{"formula": "RbKCaSnO4", "sg": "P2/m", "xc": "DFT-r2SCAN", "mean distance from K to its 6 nearest neighbours [Å]": 2.706, "mean distance from Rb to its 6 nearest neighbours [Å]": 2.877}